Calculated properties

compound & system & theory & remark & isotropic ¹³⁷Ba hyperfine coupling a [MHz] & anisotropic ¹³⁷Ba hyperfine parameter b (A∥ = a + 2b) [MHz] \\
\hline
monoclinic hafnium oxide & nearest-neighbor W_{Hf}–Ba_{Hf} pair, charge -2, spin 1, about C1 symmetry, nucleus: Ba with 8 O at 2.35 to 3.34 Å, part of the defect, 3.38 Å from the atom with the most spin & DD-PBE0 on HSE06 geometries & the isotropic part lacks core polarization & 3.27 & 0.47 \\